Calculated properties

Formula; Space group; System; Theory; Electron work function [eV]; expt.
Ti5Si3; P63/mcm; (10-12) surface; r²SCAN; 4.08; Ti5Si3 (P63/mcm): work function = 3.71 eV
C15 HfW2; Fd-3m; (111) facet; PBEsol; 3.25; -
Ta3IrAl2; P6/mmm; (0001) surface; r²SCAN; 3.70; -
tetragonal Sr2NiNbO6; I4/m; (100) facet; r²SCAN; 5.63; -